DFT results

We ran MACE-MPA-0 (machine-learned potential) on NaHgPbSb (No. 216) and found that its bulk modulus B0 is 29 GPa.
When MgCd2SSe2 (No. 71) is calculated with PET-OMat-S (machine-learned potential), the atomic volume is 22 A^3/atom.
When Hf2IrAl3 (10-10) (No. 194) (t_film = 9.0 Å) is calculated with N12, the vacuum work function is 3.6 eV.
When the (100) surface of LaY4As5 (C2/m) (11.9 Å film) is calculated with rMS-RPBEl, the electron affinity is 3.7 eV.
When Fe3CoN4 (P-43m) is calculated with DFT (PBEsol), the density of states N(E) averaged over approximately EF ± 0.4 eV is 0.600 states/eV per atom and the mixing energy relative to CoN and FeN in the F-43m structure is -20.49 meV per atom.
We ran HISS on a neutral vacant Ba site in BaPd2SnSb (No. 129) (30-atom supercell) and found that its density of states N(E) averaged over approximately EF ± 0.4 eV is 0.420 states/eV per atom.
When a S-for-P substitution (site 1 of 3) in In3P2As (No. 1) (1 in every 12 substituted) is calculated with hybrid DFT (HSE06), the calculated largest spacing between adjacent energy levels near the Fermi level is 0.842 eV and the calculated highest occupied to lowest unoccupied eigenvalue gap is 0.000 eV.
When a neutral N interstitial defect in LaMnAl3 (No. 221) (40-atom supercell) is calculated with DFT-LDA, the density of states N(E) averaged over approximately EF ± 0.4 eV is 0.351 states/eV per atom.
When Pb2HgO2Cl2 (110) (No. 12) (t_film = 7.3 Å) is calculated with SCAN+rVV10, the ionization energy is 7.0 eV.
We ran DFT (PBEsol) on TiCu3Ni2 (No. 160) and found that its polycrystalline longitudinal sound velocity is 5.865 km s⁻¹, its transverse elastic wave velocity in the polycrystal is 3.037 km s⁻¹ and its elastic Debye temperature θD is 443.7 K.
We ran hybrid DFT (HSE06) on Hf4Rh3Zn (100) (No. 139) (t_film = 11.6 Å) (remark: doubtful: the cells may differ in a second way, such as a distortion that only some of them made, so their differences needn't come from the stated change) and found that its vacuum work function is 4.1 eV.
We ran DFT (r2SCAN) on ZrHgS2 (11-20) (No. 166) (t_film = 5.4 Å) and found that its surface energy is 0.7 J m⁻².
We ran hybrid DFT (HSE06) on Ag4Al5 (No. 2) and found that its density of states N(E) averaged over approximately EF ± 0.2 eV is 0.256 states/eV per atom.
When HfGaAl (100) (No. 129) (t_film = 7.7 Å) is calculated with DFT (PBEsol), the density of states N(E) averaged over approximately EF ± 0.2 eV is 0.570 states/eV per atom.
We ran DFT-LDA on MoGeSi (100) (No. 129) (t_film = 6.8 Å) and found that its vacuum work function is 4.9 eV.
We ran hybrid DFT (HSE06) on the neutral Te self-interstitial in BeZnSeTe (No. 25) (pure-element reservoirs, 32-atom supercell) and found that its defect formation enthalpy ΔHf is 2.7 eV.
When ordered Sn0.5Si0.5O2 (No. 216) is calculated with DFT (PBEsol) (remark: doubtful), the hole effective mass (harmonic mean over directions) is 2.517 m_0.
We ran HSE03 on CaZn3F8 (No. 8) and found that its calculated largest spacing between adjacent energy levels near the Fermi level is 6.063 eV and its calculated highest occupied to lowest unoccupied eigenvalue gap is 6.063 eV.
When Pd5AgSn3 (10-10) (No. 193) (t_film = 13.7 Å) is calculated with r²SCAN+rVV10, the vacuum work function is 4.8 eV.
When Ag3Sb (No. 194) is calculated with DFT (r2SCAN), the enthalpy of formation is 0.0 eV/atom. Measurements on Ag3Sb (phase not stated) find a formation enthalpy of -23 kJ/mol (298 K).
When the (100) surface of IrAu2Zn5 (I4/mmm) (8.0 Å film) is calculated with MACE-MPA-0 (machine-learned potential) (remark: doubtful: the cells may differ in a second way, such as a distortion that only some of them made, so their differences needn't come from the stated change), the surface energy is 1.0 J m⁻².
We ran PET-OMat-S (machine-learned potential) on LaGaSbBi (No. 20) (remark: without LO-TO splitting) and found that its highest phonon wavenumber at q = 0 (without LO–TO splitting) is 192 cm-1.
When a Bi-for-S substitution in 1T-NbS2 (1 in every 18 substituted) is calculated with r²SCAN+D3(BJ), the density of states N(E) averaged over approximately EF ± 0.4 eV is 0.459 states/eV per atom.
When a neutral W-on-Mo antisite defect in a sheet of ordered W0.5Mo0.5SeTe (pure-element reservoirs, 36-atom supercell) is calculated with DFT (PBEsol), the defect formation enthalpy ΔHf is 0.5 eV.